Simulation summary

* Ni3IrGa (space group P21/c): r²SCAN n(Ga 4p) per atom summed over filled states 2.5, normalized first moment of the occupied Ga 4p projected density of states about EF -4.59 eV
* CaPd5B2 (space group Immm): r²SCAN n(Pd 4d) per atom summed over filled states 9.3, normalized first moment of the occupied Pd 4d projected density of states about EF -3.47 eV, n(B 2p) per atom summed over filled states 2.3, normalized first moment of the occupied B 2p projected density of states about EF -4.34 eV
* CsFeScF6 (space group C2): r2SCAN+U n(Cs 5p) per atom summed over filled states 6.0, occupied Cs 5p band centre relative to the VBM -7.52 eV, n(Fe 3d) per atom summed over filled states 6.1, occupied Fe 3d band centre relative to the VBM -3.34 eV, n(Sc 3d) per atom summed over filled states 1.0, occupied Sc 3d band centre relative to the VBM -5.63 eV
* Ti2TaNbC4 (space group P2/m): r²SCAN n(Ti 3d) per atom summed over filled states 2.7, normalized first moment of the occupied Ti 3d projected density of states about EF -3.70 eV, n(Ta 5d) per atom summed over filled states 3.7, n(Nb 4d) per atom summed over filled states 3.9, n(C 2p) per atom summed over filled states 3.3, normalized first moment of the occupied C 2p projected density of states about EF -4.07 eV